First-principles data

According to rev-vdW-DF2, CH3O adsorbed on Mo(110) precovered with 1.1 PhMe per nm² (1.75 nm² surface supercell) (remark: this method missed its lab check on clean surfaces; the clean surface's cell may differ in width) has a change in adsorbate binding energy from the clean surface (positive = weakened, negative = strengthened) of 0.06 eV.